At the rev-vdW-DF2 level, SiH2Cl2 adsorbed on Si-terminated tetragonal WSi2(112) precovered with 9.6 CO per nm² (1.24 nm² cell) (remark: this method missed its lab check on clean surfaces; the surface itself rearranges; the layer rearranges into a lower form than its reference; the layer has a lower arrangement that the search missed; the search may have missed a lower arrangement of the layer; may include a further rebuilding of the surface; the layer is metastable) shows a surface binding energy of the adsorbate, E_b (negative if bound) of -0.32 eV and a shift in adsorption energy vs. the clean surface (positive if weaker) of 0.07 eV.